[GGA-PBEsol] MgS₄Sr in I222: mh* (harmonic average over directions) = 0.718 m0, Hill-averaged shear modulus GH = 26.41 GPa, Hill-averaged Young's modulus = 67.55 GPa, νH = 0.279, polycrystalline P-wave velocity = 5.237 km s⁻¹
[HSE06+D3(BJ)] Br₂HfSe₂ in P1̄: mh* (harmonic average over directions) = 1.298 m0, highest Gamma-point phonon wavenumber of the calculated cell = 329.0 cm^-1
[HLE16] O₆SiSnZn₂ in R3 (remark: doubtful): mh* (harmonic average over directions) = 3.029 m0
[GGA-PBEsol] Ba₂OSb₂Zn₂ in P6₃/mmc: mh* (harmonic average over directions) = 0.104 m0, Hill-averaged shear modulus GH = 33.06 GPa, Hill-averaged Young's modulus = 81.63 GPa, C11 = 99.33 GPa, C12 = 40.71 GPa
[r2SCAN meta-GGA] AlH₅Li₂ in P4/mmm: mh* (harmonic average over directions) = 0.783 m0
[r2SCAN meta-GGA] HfPtS₆Sn in P3m1: mh* (harmonic average over directions) = 1.395 m0
[r2SCAN meta-GGA] BrCl₅Cs₃Lu in P1 (remark: doubtful): mh* (harmonic average over directions) = 3.667 m0
[revTPSS] Li₂Na₂O₄Sn in C2/m (remark: doubtful): mh* (harmonic average over directions) = 1.621 m0